crystal & symmetry & system & functional & remark & result \\
\hline
B-doped layered hexagonal GaN (8.33% of cation sites, layers held flat) & - & on a wurtzite-phase (0001) template at +3% epitaxial strain, single quasirandom Ga₄₄B₄N₄₈ supercell & r2SCAN+rVV10 & - & average Bader charge of Ga 1.69 e; average Bader charge of B 2.26 e; average Bader charge of N -1.74 e \\
gas-phase dissociative electron attachment e⁻ + GeH3(NEt2) → GeH3⁻ + NEt2 & - & - & ωB97M-V//ωB97X-D3(BJ) & not checked against measurements & Eth (thermochemical, 0 K) 1.29 eV \\
the third transition state in the aqueous cleavage of the Si-N bond of Si(NH2)3-NHSi(OH)3 (a cluster model of silicon nitride) by F⁻ & - & 3 further explicit waters, etchant at 1 mol/L, associative path; at this point: H transfer & B3LYP-D4/C-PCM & - & distance between the central Si and the leaving N 1.820 Å; magnitude of the imaginary vibrational frequency 802 cm⁻¹ \\
initially bare InP(110), after adsorbing 12.2 H per nm² & - & 1.47 nm² cell & r2SCAN+rVV10 & a rebuilt layer, which a real surface needn't reach; this method missed its lab check on level shifts & highest occupied state of the slab's upper half relative to the vacuum level -5.16 eV; vacuum-referenced CBM projected on the upper half of the slab -2.81 eV \\
wurtzite Al₀.₇₅Sc₀.₂₅N containing 16.7 at.% yttrium relative to total cations & - & (0001)-oriented film at 0% biaxial strain, single Al₂₈Sc₁₂Y₈N₄₈ special quasirandom structure, monodomain & r2SCAN+rVV10 & not checked against measurements & C11 263 GPa; C12 145 GPa; C13 129 GPa; C33 194 GPa; C44 90 GPa \\
interstitial Ni in a-SiN:H with 20 at.% H & - & charge state q = +1, lowest-energy site per supercell, averaged over supercells & r²SCAN & the glass is a bond-switching model & atoms-in-molecules (AIM) charge on Ni 0.63 e; M_tot 1 μB \\
hafnium silicide (Hf₃Si₂) & P4/mbm & - & optB88-vdW//rev-vdW-DF2 & - & formation energy -0.73 eV per atom \\
*C₂H₂ → *CHC + *H over Rh(211) & - & - & r2SCAN+rVV10//rev-vdW-DF2 & not checked against measurements; the slab's lower magnetic state isn't used & reaction energy with each species adsorbed separately -0.50 eV \\